{"compound": "BaSb₂Te₄", "space_group": "C2/m, No. 12", "method": "r2SCAN+rVV10", "density [g/cm³]": 5.50, "ΔE vs. competing phases [meV per atom]": 71, "energy of cohesion [eV per atom]": 3.15}